InGaZnO4 (amorphous), O atom (bonded to 1 Ga and 2 Zn; 3.58 Å from the defect) at interstitial H (charge -1; as a hydroxyl; nearest metals Zn at 2.4 Å, Ga at 2.5 Å, Ga at 2.7 Å, Zn at 2.9 Å and Zn at 2.9 Å) | r²SCAN (remark: such values missed their lab check; a learned potential made the glass; it may ionize in a larger cell; metals trap two of the electrons, and in HSE06 such forms are almost never as stable as charge +1) | quadrupole coupling C_Q of ¹⁷O 4.84 MHz | field-gradient asymmetry η 0.08